Formula; Space group; Case; Method; Remark; Result; measured
SnAl3Ga2Ba5; P-6m2; Cd_{Ga}, doped with 12.5% cadmium; HSE06; doubtful; density of electronic states g(E) within roughly 0.4 eV on either side of the Fermi level 0.266 states/eV per atom; -
RhFeS4 (010); P21/c; thickness t = 11.0 Å; r2SCAN; doubtful: it includes the strain energy of another functional's geometry; surface formation energy 0.5 J m-2; -
HgMgS2; I-42d; Br_{S}, sublattice concentration 1/16; LDA; doubtful: it includes the strain energy of another functional's geometry; substitution energy E_sub 0.4 eV; -
α-Zn3P2; -; Ag_{Zn} (site 3 of 3), sublattice concentration 1/24; r2SCAN; -; "cell length a 8.024 angstrom; lattice parameter c 11.39 angstrom; average bond length at the dopant site (3 nearest neighbors) 2.488 angstrom; relative variation of the volume per atom 0.284 %"; -
Ca5TaN4F2; Amm2; -; PBEsol; doubtful: a missing or small moment may come from starting with too little spin, or none; density of electronic states g(E) within roughly 0.4 eV on either side of the Fermi level 0.204 states/eV per atom; -
RbTeS2; P1; -; optB88-vdW; -; formation energy per atom -0.6 eV per atom; -
thortveitite-type Sc2Ge2O7; C2/m; Se substituting for O (site 2 of 3), 1 in 21; HSE06; -; "calculated largest eigenvalue gap in the neighborhood of the Fermi level 4.718 eV; calculated HOMO-LUMO gap 4.718 eV"; -
HfZr7N4; P3m1; -; r2SCAN; -; V/N 16 Å³ per atom; -
Cd2Mg2S3Se (010); Cm; thickness t = 10.3 Å; HSE06; -; surface formation energy 0.4 J m-2; -
CoIr3 (100); I4/mmm; thickness t = 3.7 Å; PBEsol; -; work function Φ 5.5 eV; -
BiNiSe (001); P213; thickness t = 9.2 Å; LDA; -; density of electronic states g(E) within roughly 0.2 eV on either side of the Fermi level 0.541 states/eV per atom; -
ScKSe2; R-3m; neutral H_{i}, vs. pure elements, 28 atoms/cell; r2SCAN+rVV10; -; defect formation energy 1.9 eV; -
Ca2Ir3RhP4; C222; -; r2SCAN; -; density of electronic states g(E) within roughly 0.4 eV on either side of the Fermi level 0.397 states/eV per atom; -
Sr2MnBiO6; C2/m; -; AM05; -; net spin moment 0.3 Bohr magnetons per atom; -
Zr2PdGa; P4/mmm; (110) surface, 6.4 Å film; r2SCAN; -; work function Φ 4.0 eV; -
Sc4AsSbBi2; P2/m; S_{Sb}, sublattice concentration 1/4; PBEsol; -; substitution energy E_sub -1.9 eV; -
GaAl2Ag4; Pm; -; PBEsol; -; formation energy per atom 0.0 eV per atom; -
Si (010); P21/m; slab thickness 9.6 Å, H-passivated; N12-SX; -; CBM depth below vacuum 2.9 eV; -
Ti6CrMn3Ir2; Amm2; -; HSE06; -; net spin moment 0.2 Bohr magnetons per atom; -
Ge3Si2; C2/c; -; r2SCAN; -; "calculated largest eigenvalue gap in the neighborhood of the Fermi level 0.655 eV; calculated HOMO-LUMO gap 0.655 eV"; Si0.4Ge0.6 (alloy, amorphous): optical gap = 1.53 eV (film, hydrogenated (about 10 at.% H), E04 gap (absorption 10^4 cm-1), photothermal deflection spectroscopy)
Zr6AlAs2; P-62m; -; PBEsol; -; bulk modulus 127 GPa; -
Cr23C6-type Co23B6; -; Cu_{Co} (next to 12 Co), sublattice concentration 1/23; r2SCAN; -; "density of electronic states g(E) within roughly 0.4 eV on either side of the Fermi level 0.858 states/eV per atom; spin polarization near the Fermi level -59.05 %; M_tot per cell 32.02 Bohr magnetons; maximum site-projected spin moment 2.218 Bohr magnetons"; -
TiCo2Si; Fm-3m; (110) surface, 4.0 Å film; PBEsol+SOC; doubtful: it includes the strain energy of another functional's geometry; surface formation energy 2.1 J m-2; -
Al4CuNi2Pt; P4mm; Zn_{Al} (next to 6 Al and 8 Ni), sublattice concentration 1/16; HSE06; -; density of electronic states g(E) within roughly 0.4 eV on either side of the Fermi level 0.272 states/eV per atom; -